optB88-vdW//rev-vdW-DF2 predicts that the reaction Ni(iPr-dad)2* → Ni(iPr-dad)* + iPr-dad* on Si-terminated NiSi2(111) (iPr-dad: 1,4-diisopropyl-1,4-diazabutadiene) (remark: this method puts whole depositions too far uphill) has a reaction energy relative to isolated adsorbed species, without coadsorbate interactions of -3.08 eV.
r2SCAN+rVV10 predicts that one Ar atom on free-standing monolayer h-BN with a ten-atom hole (two fused rings) whose 8 rim atoms each carry one H (the relaxed defect's two sides differ, and one is called the upper) has a zero-point vibrational energy (ZPVE) correction at the penetration transition state, referenced to the free gas of 0.016 eV.
scalar-relativistic ωB97M-V predicts that the K–Rb pair (neutral atoms, isolated) (lowest electronic state found, unrestricted calculation) (remark: unlike r2SCAN's) has a Nα − Nβ at R = 0.4 Å of 0.00 and a Nα − Nβ at R = 1.1 Å of 2.
rev-vdW-DF2 gives the reaction Cu(CH3C(O)CHC(CH2)O)(acac)* → Cu(acac)* + CH3C(O)CHC(CH2)O* on Cu(111) (acac: acetylacetonate) (remark: this method missed its lab check) an intrinsic activation energy of the surface step, from the adsorbed reactant of 0.47 eV.
RPA@PBEsol//r2SCAN+rVV10 gives the reaction OH(surface) + HBr(g) → Br(surface) + H2O(g) on OH-covered am-InGaZnO₄ in a rearranged geometry, with 1.7 × 10¹⁴ OH/cm² replaced by Br (simulation cell with a 1.16 nm² cross-section parallel to the surface) (remark: not checked against measurements; one patch of a glass that a learned potential made) an average reaction energy from zero to this coverage of -0.91 eV.
LAK on r2SCAN geometries predicts that an In atom (with a share of the trapped electrons; neighbours O at 2.12, 2.17, 2.20 and 2.26 Å; nearest metal In at 3.04 Å; 4.05 Å from the defect) at interstitial H (charge -1; as a hydroxyl; nearest metals In at 2.6 Å, In at 2.7 Å, In at 2.8 Å, In at 2.9 Å and In at 2.9 Å) in amorphous In₂O₃ (remark: such values missed their lab check, which had only other elements; a learned potential made the glass; it may ionize in a larger cell; metals trap two of the electrons, and in HSE06 such forms are almost never as stable as charge +1; includes a lasting rearrangement of the glass) has a ¹¹⁵In NMR quadrupolar coupling parameter C_Q of 298 MHz and a ηQ of 0.38.
r2SCAN-D4/SMD//B3LYP-D4 gives the cleavage of the Si-N bond in Si(NH₂)₂(OH)-NHSiH₃ (Si3N4 cluster model) by aqueous F⁻ in the presence of NH₄⁺ (reactants plus 3 explicit H2O, preformed etchant complex conc. 1 M, associative mechanism, alt. to lowest path found) (remark: this method missed its lab check; ωB97M-V's Si-N barriers are far below those from measured etch rates) a largest free energy barrier at 25 °C measured from the reactants or any preceding minimum of 46.0 kJ mol⁻¹.
DFT-r2SCAN gives a Hf–P defect pair (Hf(Si)–P(Si)) in beta-silicon nitride (+1 charge state, slightly distorted from Cs to C1 symmetry) a ⟨d(P–N)⟩ over 4 N neighbors of the defect P of 1.643 Å and a total spin magnetic moment of 0 Bohr magnetons.
HSE06-D3(BJ)//r2SCAN+rVV10 with a CCSD(T) cluster correction gives the etch step (*CH2)(*O)2SiF + HF(g) + H2O(g) → (*CH2)(*O)SiF2 + *OH + H2O(g) (HF breaking the Si-O back bond, with H2O as the proton's relay; CH2 in place of one of the site's O neighbours) on α-cristobalite SiO₂(101) at a single-silanol coverage of 4.9 groups/nm² (computational cell spanning 1.63 nm² in the surface plane) (remark: r2SCAN+rVV10 missed its lab check on barriers; a better way to the gas may need less) an overall energy barrier (largest increase from any state to a subsequent one, including desorption) of 1.59 eV.
BEEF-vdW on rev-vdW-DF2 geometries predicts that an ordered monolayer of the phosphonic acid C11H25O3P (R-PO(OH)2 → RPO3H* + ½ H2, R = undecyl) on bare Co(0001) surface (surface density 4.76 molecules per nm², 1 in each cell) (remark: not checked against measurements; uncertain by about 0.2 μB) has an adsorption-induced change in the spin magnetic moment of the ferromagnetic slab of 0.0 μB per molecule.
r2SCAN+rVV10 on rescaled r2SCAN geometries gives N in an interstitial position in tungsten in Im3̄m (lowest-energy site, N coordinated by 6 W, relative to gas-phase N₂) (remark: the same calculation in r2SCAN missed its lab check on heats of solution) an energy of solution ΔE_sol (ZPE not included) of 1.39 eV and an energy of solution corrected for zero-point vibrations using r2SCAN frequencies of 1.42 eV.
transition-state theory on optB88-vdW//r2SCAN+rVV10 predicts that the reaction [C5H7O2]* + Mo(NtBu)2(NMe2)2 → NMe2* + [C5H7O2]Mo(NtBu)2(NMe2)* (Mo(NtBu)2(NMe2)2 = bis(tert-butylimido)bis(dimethylamido)molybdenum) at a full inhibitor layer of acetylacetone (enol) (bound by Hacac → C5H7O2* + ½ H2; 3.4 per nm²) on bare TiN(100) surface (1.78 nm² periodic slab, gas held at 10 Pa) (remark: not checked against measurements; from a constrained structure, not a true saddle; its electronic state is in doubt; with estimated vibrations) has a lg(k/s⁻¹) for the reaction starting from the adsorbed state, 250 °C of -41.9.